First-principles data

When the (11-20) surface of HgCdSTe (R3m) (8.9 Å film) is calculated with PBEsol, the E<sub>vac</sub> − E<sub>CBM</sub> is 4.14 eV.
When polar orthorhombic ZrO<sub>2</sub> (1 0 0) (5.3 Å film) is calculated with vdW-DF-cx, the E<sub>vac</sub> − E<sub>CBM</sub> is 3.42 eV. Experiment gives ZrO2 (phase not stated) an electron affinity of 2.4 eV.
When tetragonal Cd<sub>2</sub>ZnSe<sub>3</sub> (1 0 0) (I-4m2, tetragonal) (4.3 Å film) is calculated with PBE+D3(BJ), the E<sub>vac</sub> − E<sub>CBM</sub> is 3.56 eV.
We ran r2SCAN on the (11-20) surface of Pb3SSe2 (P-3m1) (8.7 Å film) and found that its E<sub>vac</sub> − E<sub>CBM</sub> is 3.40 eV.
We ran r²SCAN+D3(BJ) on a sheet of In2SeS (P-3m1) (1 layer) (remark: doubtful) and found that its E<sub>vac</sub> − E<sub>CBM</sub> is 4.37 eV.
We ran rev-vdW-DF2 on monoclinic ordered Ge<sub>0.8</sub>Si<sub>0.2</sub> (1 0 0) (C2/m, monoclinic) (11.5 Å film, hydrogen-capped) and found that its E<sub>vac</sub> − E<sub>CBM</sub> is 3.43 eV.
When t-Te (0001) (6.0 Å film) is calculated with LDA, the E<sub>vac</sub> − E<sub>CBM</sub> is 5.07 eV. Experiment gives Te (P3121) an electron affinity of 4.6 eV.
We ran PBE on a nanosheet of monoclinic SnPtSe<sub>4</sub> (C2/m, monoclinic) (2 layers) and found that its E<sub>vac</sub> − E<sub>CBM</sub> is 4.79 eV.
We ran HSE06@PBE on monoclinic ZnSiPAs (0 1 0) (Cc, monoclinic) (3.9 Å film) and found that its E<sub>vac</sub> − E<sub>CBM</sub> is 4.04 eV.
We ran r2SCAN on the (0001) surface of akimotoite (MgSiO<sub>3</sub>) (R-3, rhombohedral) (18.3 Å film) and found that its E<sub>vac</sub> − E<sub>CBM</sub> is 0.61 eV.
When a sheet of δ-GaSe (P63mc) (2 layers) is calculated with PBE+D3(BJ), the E<sub>vac</sub> − E<sub>CBM</sub> is 3.97 eV. As measured, GaSe (phase not stated) has an electron affinity of 3.35 eV.
We ran PBEsol on the (110) surface of beta-HgS (F-43m) (12.5 Å film) and found that its E<sub>vac</sub> − E<sub>CBM</sub> is 5.11 eV.
When monoclinic SnSi<sub>3</sub>CGe<sub>3</sub> (0 1 0) (Cm, monoclinic) (3.8 Å film) is calculated with PBE, the E<sub>vac</sub> − E<sub>CBM</sub> is 4.24 eV.
We ran PBE on alpha-LiSiNO (1 0 0) (13.1 Å film) and found that its E<sub>vac</sub> − E<sub>CBM</sub> is 2.37 eV.
We ran r2SCAN on anatase HfO<sub>2</sub> (0 0 1) (13.2 Å film) and found that its E<sub>vac</sub> − E<sub>CBM</sub> is 2.15 eV. Experimentally, HfO2 (phase not stated) has an electron affinity of 2.7 eV.
When a nanosheet of trigonal WSSe (P-3m1, trigonal) (3 layers) is calculated with r2SCAN (remark: doubtful), the E<sub>vac</sub> − E<sub>CBM</sub> is 4.31 eV.
We ran PBEsol on orthorhombic GaAl<sub>2</sub>AsSb<sub>2</sub> (1 0 0) (Imm2, orthorhombic) (6.4 Å film) and found that its E<sub>vac</sub> − E<sub>CBM</sub> is 4.95 eV.
When the (10-10) surface of MgS (P63mc) (3.5 Å film) is calculated with HSE06@PBE, the E<sub>vac</sub> − E<sub>CBM</sub> is 3.37 eV.
When monoclinic LiAgF<sub>4</sub> (0 0 1) (P2<sub>1</sub>/c, monoclinic) (12.1 Å film) is calculated with PBE+D3(BJ), the E<sub>vac</sub> − E<sub>CBM</sub> is 8.03 eV.
When zincblende InAs (1 1 0) (F-43m, cubic) (17.2 Å film) is calculated with AM05, the E<sub>vac</sub> − E<sub>CBM</sub> is 4.35 eV. In experiments on it, the electron affinity is 4.9 eV (single crystal, (110) face, photoelectric threshold minus gap).
We ran PBE on neutral Se on the S site (Se<sub>S</sub>) (next to 2 Bi and 4 Sc) in a sheet of ScBiSSeTe (20-atom cell) (remark: doubtful) and found that its E<sub>vac</sub> − E<sub>CBM</sub> is 4.82 eV.
We ran PBEsol+D3(BJ) on orthorhombic InAl<sub>2</sub>SbAs<sub>2</sub> (1 0 0) (Imm2, orthorhombic) (10.5 Å film) and found that its E<sub>vac</sub> − E<sub>CBM</sub> is 4.34 eV.
When tetragonal ordered K<sub>0.4</sub>Na<sub>0.6</sub>Cl (1 0 0) (I4/mmm, tetragonal) (4.2 Å film) is calculated with PBEsol, the E<sub>vac</sub> − E<sub>CBM</sub> is 1.65 eV.
We ran RPBE on trigonal ordered Ga<sub>0.5</sub>Al<sub>0.5</sub>N (11-20) (P3m1, trigonal) (7.9 Å film) and found that its E<sub>vac</sub> − E<sub>CBM</sub> is 3.43 eV.
When a nanosheet of trigonal Ge<sub>2</sub>SbAlSe<sub>5</sub> (P3m1, trigonal) (1 layer) is calculated with HSE06@PBE (remark: doubtful), the E<sub>vac</sub> − E<sub>CBM</sub> is 3.86 eV.
We ran optB86b-vdW on a nanosheet of trigonal ordered SnTe<sub>0.25</sub>S<sub>0.75</sub>Se (P3m1, trigonal) (2 layers) and found that its E<sub>vac</sub> − E<sub>CBM</sub> is 5.44 eV.
When trigonal KTlCl<sub>2</sub> (10-10) (P-3m1, trigonal) (15.0 Å film) is calculated with LDA, the E<sub>vac</sub> − E<sub>CBM</sub> is 2.89 eV.
When rhombohedral PbSnTe<sub>2</sub> (11-20) (R-3m, rhombohedral) (8.9 Å film) is calculated with HSE06@PBE, the E<sub>vac</sub> − E<sub>CBM</sub> is 3.71 eV.
We ran AM05 on monoclinic AgAsO<sub>2</sub> (0 0 1) (C2, monoclinic) (18.9 Å film) and found that its E<sub>vac</sub> − E<sub>CBM</sub> is 2.75 eV.
When wurtzite AlAs (11-20) (8.0 Å film) is calculated with PBE, the E<sub>vac</sub> − E<sub>CBM</sub> is 3.71 eV. Experiment gives AlAs (zincblende, F-43m) an electron affinity of 3.5 eV (298 K).
When orthorhombic AlB<sub>2</sub>N<sub>2</sub>P (1 0 0) (Imm2, orthorhombic) (6.7 Å film) is calculated with PBE+D3, the E<sub>vac</sub> − E<sub>CBM</sub> is 4.13 eV.
When the (11-20) surface of Cd3SSeTe (P3m1) (6.6 Å film) is calculated with HSE06, the E<sub>vac</sub> − E<sub>CBM</sub> is 3.81 eV.